DFT results

Q: What does DFT (r2SCAN) give for MgNiTh2N4 [Pmm2]?
A: The density is 8.322 g/cm³, the mean distance to the nearest neighbour is 2.186 Å, the lattice constant a is 3.757 Å, the lattice constant b is 4.175 Å, the lattice constant c is 7.672 Å and the mean distance from the Ni site to its 4 nearest neighbours is 2.089 Å.

Task: estimate the HISS result for Mg3Hf2TiIr3Ga3 [Imm2] (+1.2% biaxial strain in the (001) plane).
Answer: calculated band gap 1.61 eV

Task: estimate the PET-MAD-S 1.6 (machine-learned potential) result for PbSi3CGe3 [Pmm2] ((100) in-plane biaxial strain of +3.6%, no out-of-plane cell relaxation).
Answer: lowest optical phonon at the zone centre (negative if imaginary) 78.67 cm⁻¹

Q: What does PET-OMAD-S (machine-learned potential) give for SrBeSbH [P3m1]?
A: The bulk modulus is 50 GPa.

Q: What does DFT (LDA) give for Cs4TlI4Cl [I4]?
A: The volume is 47.7 Å³/atom.

Q: What does PET-OMat-S (machine-learned potential) give for Ba2PdCuP2 [P-6m2]?
A: The lowest optical phonon at the zone centre (negative if imaginary) is 63.84 cm⁻¹.

Task: estimate the DFT (r2SCAN) result for YScAl2N4 [R3m] (biaxially strained by -0.8% in the (10-10) plane).
Answer: energy relative to the unstrained cell 2.060 meV/atom and mean in-plane stress, positive in tension -3.697 GPa

Q: What does SevenNet-l3i5 (machine-learned potential) give for RuPd2NiGe2 [P-4m2]?
A: The lowest optical phonon at the zone centre (negative if imaginary) is 66.87 cm⁻¹.

Task: estimate the SCAN0 result for LiYSe2 [P4/mmm].
Answer: calculated smallest direct gap 1.953 eV

Q: What does HISS give for In2B2P3As [R3m]?
A: The calculated smallest direct gap is 0.363 eV and the hole mass (harmonic mean over directions) is 0.226 m_e.

Q: What does hybrid DFT (HSE06) give for SrCa2As2 [P-3m1] (using the SrCa2P2 cell parameters)?
A: The calculated band gap is 2.18 eV.

Task: estimate the DFT (LDA) result for Ga2Al2N3P [Cmm2].
Answer: volume 12.9 Å³/atom